Calculated properties

r2SCAN run on Pd2Cu3 (C2/m) finished: colour CIELAB (L*) = 82, colour CIELAB (a*) = 1, colour CIELAB (b*) = 6, colour CIELAB (C*) = 6
r2SCAN run on HfZr2InN (P4/mmm) finished: colour CIELAB (L*) = 77, colour CIELAB (a*) = -4, colour CIELAB (b*) = -7, colour CIELAB (C*) = 8
r2SCAN run on HfZr2N3 (Immm) finished: colour CIELAB (L*) = 97, colour CIELAB (a*) = -2, colour CIELAB (b*) = 7, colour CIELAB (C*) = 8
r2SCAN run on MgPd2Bi (Fm-3m) finished: colour CIELAB (L*) = 79, colour CIELAB (a*) = 1, colour CIELAB (b*) = -1, colour CIELAB (C*) = 1
r2SCAN run on Ti2Mo6Al (C2/m) finished: colour CIELAB (L*) = 82, colour CIELAB (a*) = 0.00, colour CIELAB (b*) = 2, colour CIELAB (C*) = 2
r2SCAN run on Mg3AuZn2 (P4/mmm) finished: colour CIELAB (L*) = 94, colour CIELAB (a*) = 0.00, colour CIELAB (b*) = 2, colour CIELAB (C*) = 2
r2SCAN run on Hf4NSe5 (C2/m) finished: colour CIELAB (L*) = 71, colour CIELAB (a*) = -3, colour CIELAB (b*) = 2, colour CIELAB (C*) = 4
r2SCAN run on GaHfTe (P4/nmm) finished: colour CIELAB (L*) = 66, colour CIELAB (a*) = -1, colour CIELAB (b*) = -6, colour CIELAB (C*) = 6